DFT results

1. N in place of O at the 180° domain wall on (100) in tetragonal PbTiO3, with a and b clamped to SrTiO3, charge -1, defect at (0.5, 0.5, 0) of the non-polar parent's cell, one defect per 65 Å² of wall: HSE06 on r²SCAN+rVV10 geometries (remark: not checked against measurements; uncorrected for its images' field, which can attract the wall) binding energy between defect and domain wall, Eb > 0 for attraction 0.159 eV, unsigned energy difference of the defect between the two domains 0.002 eV
2. the gas-phase dissociative electron attachment e⁻ + MoO2(NH2) → MoO(NH2)⁻ + O: PBE0-D3(BJ)//ωB97X-D3(BJ) (remark: not checked against measurements) thermodynamic threshold energy at 0 K 5.67 eV
3. amorphous SiO2 with 4.1 OH per nm², etch step (*O)3SiF + CF4(g) → (*O)2SiF2 + *OCF3 (CF4 breaking the Si-O back bond), at the Si that starts bonded to F at 1.56, O at 1.61, O at 1.62 and O at 1.63 Å, whose 1.63 Å bond breaks, 1.45 nm² cell: r²SCAN+rVV10 (remark: one patch of a glass that a learned potential made; one site of one small amorphous model; the surface is metastable, as it has a lower form; charges from the smooth valence density) total Bader charge of the gas-derived atoms at the transition state 0.01 e, Σq_Bader (gas-derived atoms, products adsorbed) -0.29 e
4. B-Nb2O5 (C2/c), B interstitial defect: r²SCAN with HSE06 band edges + a polaron self-interaction correction (remark: a lower state may be missing; the host's gap is unsure) (2+/3+) triple donor level above the valence band 3.33 eV, (2+/3+) triple donor level below the conduction band 0.73 eV
5. WCl6 on unpassivated, bare Ru(0001), molecular adsorption, coverage 0.99 nm⁻²: r²SCAN+rVV10 (remark: at best metastable, as a reacted form is lower in r2SCAN+rVV10) energy cost of deforming the surface to its adsorbed geometry 0.12 eV, adsorbate contribution to the deformation energy 1.98 eV, adsorbate-surface interaction energy relative to the deformed fragments -6.09 eV, nonlocal dispersion contribution to the adsorption energy -0.97 eV
6. (101) twin boundary in MnP-type NiSi with interstitial carbon, solute coverage 1.98 atoms/nm²: PBEsol + Landauer transport (remark: the same calculation in r2SCAN missed its lab check on pure metals' clean boundaries; a lower structure may exist; the solute changed the boundary's structure; may not be converged) impurity-induced excess boundary resistance (resistance × area) -0.1 fΩ m², RA product 1.51 fΩ m², average electron reflection coefficient 48.8 %, Landauer–Büttiker conductance per unit area 0.3238 ×10¹⁵ S/m²
7. beta-Si3N4 (P63/m), vacancy of Si next to interstitial H, in its lowest form at each charge: hybrid DFT (HSE06) (remark: not checked against measurements) lowest eigenvalue of the elastic dipole tensor in charge state -3, with the Fermi level at the VBM (positive for lattice expansion) 2.6 eV, P2 (principal elastic dipole components ordered P1 ≤ P2 ≤ P3, positive = expansive), q = -3, EF = E_VBM 9.6 eV, largest principal elastic dipole component, q = -3, Fermi level referenced to and set at the VBM (positive sign for lattice dilation) 12.9 eV
8. amorphous In-Ga-Zn oxide (In:Ga:Zn = 4:1:1), O atom (bonded to 2 Ga and 1 Zn; 2.98 Å from the defect) at an O vacancy (charge 0; the missing O was bonded to 1 In and 2 Ga; nearest metals Ga at 1.4 Å, In at 1.9 Å, Ga at 2.0 Å, In at 3.5 Å and In at 3.6 Å): HSE06 on r²SCAN geometries (remark: such values missed their lab check; a learned potential made the glass) ¹⁷O quadrupole coupling constant (C_Q) 5.59 MHz
9. Co(0001)/w-AlN(0001)/Co(0001) junction in short circuit, 8 cation planes thick, hcp Co strained to fit the film, abrupt single-domain model: HSE06 band edges on the r²SCAN+rVV10 line-up (remark: this method missed its lab check; an electrode reconstructed) electron Schottky barrier height with polarization pointing away from the interface 2.95 eV, EC − EF at the interface that the polarisation points towards 3.10 eV, hole injection barrier at the electrode from which the polarization points away 2.72 eV, depth of the valence-band maximum below the electrode Fermi level (P toward the interface) 2.57 eV
10. Cu (Fm-3m), freestanding 3.1 nm thick membrane with (111) surface orientation, made, thickness of 15 atomic planes: DFT (r2SCAN) (remark: not checked against measurements) formation energy per atom relative to the parent bulk crystal at 0 K 0.071 eV/atom, excess energy normalized by the nominal surface area at 0 K 1.55 J/m²
11. anatase TiO2 with 1 Ti replaced by Ge in a supercell of 16 formula units, unstressed P-4m2 structure: r²SCAN+rVV10 (remark: not checked against measurements) average length of the bonds to titanium 1.944 angstrom, minimum Ti bond distance d_min 1.918 angstrom, effective co-ordination number of titanium 6, maximum displacement d_max of Ti from its ideal site 0.04 angstrom, average length of the bonds to germanium 1.897 angstrom, minimum Ge bond distance d_min 1.892 angstrom
12. bare Ru(0001) versus amorphous HfO2 with 6.7 OH per nm², initial uptake of HfCl4 after the inhibitor C6H6 (100 Pa; a layer with a one-molecule gap in each cell wherever it stays), precursor at 10 Pa: transition-state theory on r²SCAN+rVV10 (no better than guessing on published processes) (remark: this method missed its lab check on sticking probabilities; first steps on ideal surfaces, not a film's selectivity; one patch of a glass that a learned potential made; this approach missed its lab check on selectivity; uptake on HfO2 may be too high; uptake on Ru(0001) may be too high) log10 of the Ru(0001)/HfO2 uptake rate ratio at 150 °C 0.0, log10 of the Ru(0001)/HfO2 uptake rate ratio at 250 °C 0.0